DFT results

trigonal Ba2Au6Ga [P-3m1] / r2SCAN meta-GGA / interband imaginary permittivity ε″ at 3 eV 6.9 / interband imaginary permittivity ε″ at 5 eV 6.4
monoclinic Ba3Sn2As4 [P21/c] / r2SCAN + spin-orbit coupling / spin-orbit-induced spin splitting in the valence band 0.00 meV / spin-splitting parameter α of the valence band 0.00 eV Å / spin-orbit-induced spin splitting in the conduction band 0.00 meV / conduction-band spin-splitting coefficient α 0.00 eV Å
hexagonal Cr3Fe3SiAs2 [P-62m] / r2SCAN meta-GGA / magnetic moment per atom 0.00 μB per atom
orthorhombic Sc4CSe2 [Cmmm] / r2SCAN meta-GGA / reflectance at 450 nm 28 % / reflectance at 550 nm 29 % / reflectance at 633 nm 33 % / reflectance at 650 nm 35 %
triclinic Li4MnNbW2O12 [P1] / r2SCAN+U / average Li Bader charge 0.91 e / average Mn Bader charge 1.90 e / average Nb Bader charge 2.87 e / average W Bader charge 3.20 e / average O Bader charge -1.23 e
rhombohedral CsNaV2Br8 [R-3] / r2SCAN+U+rVV10 shifted to the HSE06 gap / E_onset (direct absorption, α = 1/μm) 3.22 eV / theoretical absorption onset relative to the band gap 0.04 eV / E_onset (direct absorption, α = 10/μm) 3.31 eV / direct contribution to the absorption coefficient at 589 nm 0.00 per μm / η_max of an ideal 0.5 μm thick solar cell (direct transitions only) 2.5 %
Hf2N [P-3m1] / r2SCAN meta-GGA (remark: metallic, and in good metals electrons carry most of the heat) / electronic thermal conductivity κe at 300 K estimated using the Wiedemann-Franz law 18 W/m-K / Pugh's ratio B/G 1.69 / speed of sound (longitudinal) 5.05 km s⁻¹ / transverse speed of sound 2.90 km s⁻¹ / average sound speed v_avg 3.23 km s⁻¹ / T_Debye 385 K / minimum lattice thermal conductivity 0.97 W/m-K
orthorhombic Mg14ZrCu [Amm2] / r2SCAN meta-GGA / zirconium 4d density of states at the Fermi energy per eV per zirconium atom 1.87 / copper 3d density of states at the Fermi energy per eV per copper atom 0.11
monoclinic Tl2Pb2Te3 [C2/m] / r2SCAN+rVV10 / average Tl Bader charge 0.37 e / average Pb Bader charge 0.70 e / average Te Bader charge -0.72 e
monoclinic CdPu2O8 [C2/m] / r2SCAN meta-GGA / enthalpy of formation -2.04 eV atom⁻¹
trigonal WMo2Te4Se2 [P3m1] / r2SCAN+rVV10 / principal EFG component Vzz at the W site -16.3 ×10²¹ V/m² / asymmetry parameter of the electric field gradient at W 0.00
orthorhombic SrCa2Au [Pnma] / r2SCAN meta-GGA / bulk modulus under hydrostatic loading 18.9 GPa
monoclinic C8H6BrNS2 [P21] / HSE06 hybrid DFT / theoretical direct band gap 4.02 eV / theoretical band gap with SOC 3.75 eV
monoclinic Sr4Ir2Ga3 [C2/m] / r2SCAN meta-GGA / shortest Ir–Ga bond length 2.53 Å / shortest Sr–Ir bond length 3.02 Å
orthorhombic La2InTe [Pmmm] / r2SCAN+rVV10 / interband ε2 averaged over 800–2500 nm 20
tetragonal ZrRh4Zn2Al [P4/mmm] / r2SCAN meta-GGA / enthalpy of formation -0.86 eV atom⁻¹
HfRhCu4 [F-43m] / r2SCAN meta-GGA / real part of the dielectric function at 633 nm 4.1 / Im(ε) at 633 nm 21
cubic Nb6InSb [Pm-3] / r2SCAN meta-GGA / colour parameter L* 79 / CIELAB a* 2 / b* 0.00 / CIELAB chroma 2
tetragonal Cs2CdSnF6 [P4/mmm] / r2SCAN shifted to the HSE06 gap / theoretical absorption onset relative to the band gap 1.35 eV / E_onset (direct absorption, α = 10/μm) 3.51 eV / direct contribution to the absorption coefficient at 589 nm 0.00 per μm / η_max of an ideal 0.5 μm thick solar cell (direct transitions only) 1.2 %
C13H9Fe2NO6S [P-1] / r2SCAN+rVV10 / 2p-projected electron count per N site in the occupied bands 3.6 / N 2p-band center vs. VBM (occupied states) -5.59 eV / 1s-projected electron count per H site in the occupied bands 0.7 / H 1s-band center vs. VBM (occupied states) -6.15 eV / 3d-projected electron count per Fe site in the occupied bands 6.8 / Fe 3d-band center vs. VBM (occupied states) -1.86 eV
La2Pt4GeSb3 [P-4m2] / r2SCAN meta-GGA / theoretical band-gap energy 0.00 eV
Gd2Ti2O5S2 [I4/mmm] / r2SCAN meta-GGA / 5d-projected electron count per Gd site in the occupied bands 1.6 / Gd 5d-band center vs. VBM (occupied states) -3.62 eV / 4f-projected electron count per Gd site in the occupied bands 7.1 / Gd 4f-band center vs. VBM (occupied states) -3.77 eV / 3d-projected electron count per Ti site in the occupied bands 2.0 / Ti 3d-band center vs. VBM (occupied states) -4.79 eV
YScNiRu [F-43m] / r2SCAN meta-GGA / 4d-projected electron count per Y site in the occupied bands 2.3 / barycentre of the filled part of the Y 4d band referenced to the Fermi energy -2.30 eV / 3d-projected electron count per Sc site in the occupied bands 1.8 / barycentre of the filled part of the Sc 3d band referenced to the Fermi energy -1.95 eV / 3d-projected electron count per Ni site in the occupied bands 8.8 / barycentre of the filled part of the Ni 3d band referenced to the Fermi energy -2.02 eV
cubic Mg4B6O12Se [I-43m] / r2SCAN meta-GGA / 2p-projected electron count per B site in the occupied bands 1.1 / B 2p-band center vs. VBM (occupied states) -5.97 eV / 2p-projected electron count per O site in the occupied bands 5.1 / O 2p-band center vs. VBM (occupied states) -3.33 eV / 4p-projected electron count per Se site in the occupied bands 5.4 / Se 4p-band center vs. VBM (occupied states) -0.31 eV